DFT results

In4PO4I (C2/m, monoclinic) by GGA-PBEsol → mean density of states in a window of roughly ±0.2 eV centred on E_F 0.315 states/eV per atom
NbWS3Te (P3m1, trigonal), (0001) in-plane biaxial strain of -0.8% by rev-vdW-DF2 → mean density of states in a window of roughly ±0.2 eV centred on E_F 0.470 states/eV per atom
Co5Ge2Si3 (P4/mmm, tetragonal), at 8 GPa by rev-vdW-DF2 → mean density of states in a window of roughly ±0.2 eV centred on E_F 0.665 states/eV per atom, spin polarization P close to the Fermi level -25.30 %, largest local magnetic moment (spin contribution) 0.486 μB
Co3NiSi4 (R3, rhombohedral) by DFT-LDA → mean density of states in a window of roughly ±0.2 eV centred on E_F 0.399 states/eV per atom
TaReS2Se2 (P3m1, trigonal) by r2SCAN+rVV10 → mean density of states in a window of roughly ±0.2 eV centred on E_F 0.675 states/eV per atom
Heusler FeCo2Ge, at 5 GPa by DFT-LDA (remark: doubtful) → mean density of states in a window of roughly ±0.2 eV centred on E_F 0.968 states/eV per atom, spin polarization P close to the Fermi level -57.37 %
SrSc2PbO6 (P4/mmm), at 6 GPa by GGA-PBE → mean density of states in a window of roughly ±0.2 eV centred on E_F 0.977 states/eV per atom
Ru2Al3 (I4/mmm, tetragonal) by DFT-LDA (remark: doubtful) → mean density of states in a window of roughly ±0.2 eV centred on E_F 0.291 states/eV per atom
MnFePt3Ni3 (P-4m2, tetragonal), (001) in-plane biaxial strain of +1.5% by GGA-PBE → mean density of states in a window of roughly ±0.2 eV centred on E_F 0.657 states/eV per atom, spin polarization P close to the Fermi level -28.20 %, largest local magnetic moment (spin contribution) 3.689 μB, ΔE vs. the undeformed cell 4.441 meV per atom, half-trace of the in-plane stress tensor (compression negative) 3.542 GPa
Sn4C3Ge (P3m1, trigonal), at 4 GPa by SCAN → mean density of states in a window of roughly ±0.2 eV centred on E_F 0.228 states/eV per atom
VGeGa (Fdd2, orthorhombic) by AM05 → mean density of states in a window of roughly ±0.2 eV centred on E_F 0.420 states/eV per atom
NbCu (P6_3/mmc, hexagonal) by r²SCAN (remark: doubtful) → mean density of states in a window of roughly ±0.2 eV centred on E_F 0.528 states/eV per atom